Simulation summary

formula & symmetry & case & functional & result \\
\hline
wurtzite ZnS & P6$_3$mc, no. 186 & uniaxial [1$\bar{1}$00] strain of +1.5% & Stillinger-Weber (force field) & strain energy 0.804 meV atom⁻¹; uniaxial stress (+ tensile, − compressive) 0.885 GPa \\
CuAg$_2$AsTe$_4$ & I$\bar{4}$, no. 82 & (110)-plane biaxial strain: +2% & DFT-HSE06 & strain energy 5.261 meV atom⁻¹; mean in-plane stress σ$_∥$ (positive = tensile) 1.395 GPa \\
Sn$_2$Ge$_7$Si$_3$ & P3m1, no. 156 & shear strain of +1.5% between the [1$\bar{1}$00] and [11$\bar{2}$0] directions & r2SCAN+SOC & strain energy 0.811 meV atom⁻¹; shear stress component 0.728 GPa \\
Ga$_2$CoNb & P4/mmm, no. 123 & uniaxial [100] strain of -2% & MACE-MPA-0 (machine-learned potential) & strain energy 1.904 meV atom⁻¹; uniaxial stress (+ tensile, − compressive) -2.261 GPa \\